According to HSE06 on r2SCAN geometries, an O atom (bonded to 1 In and 2 Ga; 3.22 Å from the defect) at interstitial H (charge -1; as a hydroxyl; nearest metals Ga at 2.4 Å, Zn at 2.5 Å, Ga at 2.7 Å, In at 2.9 Å and Zn at 3.0 Å) in low-density amorphous structure of InGaZnO4 at 5.53 grams per cubic centimetre (remark: such values missed their lab check; a learned potential made the glass; metals trap two of the electrons, and in HSE06 such forms are almost never as stable as charge +1; includes a lasting rearrangement of the glass) has a quadrupole coupling C_Q of ¹⁷O of 6.13 MHz.

At the PBEsol on HSE06 geometries level, the complex formed by a germanium substitutional on silicon and a boron substitutional on silicon in α-quartz SiO2 (charge 0, spin 1/2, about C1 symmetry, nucleus: Si with 4 O at 1.61 to 1.62 Å, 3.33 Å from the atom with the most spin) (remark: the isotropic part lacks core polarization) shows an isotropic ²⁹Si hyperfine coupling a of 0.23 MHz and an axial ²⁹Si hyperfine coupling b (A∥ = a + 2b) of -0.34 MHz.